With HISS, we obtain for H_i near the a-HfO₂/a-InGaZn₄O₇ interface (2.7 Å into the amorphous HfO2 from interface 1, bonded to 1 O at charge +1, bonded to 1 Ga + 1 Zn at charge -1) (remark: one site in one model; one charge is only metastable; its depth differs with its charge; the same calculation in HSE06 missed its lab check) a thermodynamic transition level ε(+1/-1) relative to the valence band maximum of amorphous InGaZn₄O₇ of 4.13 eV.
Calculations on near-interface In_Al in an a-Al₂O₃/a-InGaZn₄O₇ stack (0.9 Å into the amorphous Al2O3 from interface 1, at a site bonded to 4 O) with HSE (remark: one site in one model; the glass itself may hold the carrier; not converged with the cell's size; this method missed its lab check) yield a thermodynamic transition level ε(+1/0) relative to the valence band maximum of amorphous InGaZn₄O₇ of 0.34 eV, a (+1/0) charge transition level below the CBM of amorphous InGaZn₄O₇ of 2.14 eV, a thermodynamic transition level ε(+1/0) relative to the valence band maximum of amorphous Al₂O₃ of 0.24 eV and a (+1/0) charge transition level below the CBM of amorphous Al₂O₃ of 5.20 eV.